Computed values

compound	space group	theory	result
Sc₅Pt₄Ge₆	#71	r2SCAN	mean Bader atomic volume of scandium 11.3 Å3; mean Bader atomic volume of platinum 23.1 Å3; mean Bader atomic volume of germanium 18.9 Å3
HfTaPd₆	#194	r2SCAN	mean Bader atomic volume of hafnium 12.3 Å3; mean Bader atomic volume of tantalum 13.3 Å3; mean Bader atomic volume of palladium 16.4 Å3
Sr₂Al₃Ge	#166	r2SCAN	mean Bader atomic volume of strontium 19.2 Å3; mean Bader atomic volume of aluminum 22.8 Å3; mean Bader atomic volume of germanium 30.7 Å3
BaS₃O₉	#4	r2SCAN	mean Bader atomic volume of barium 25.7 Å3; mean Bader atomic volume of sulfur 7.4 Å3; mean Bader atomic volume of oxygen 17.1 Å3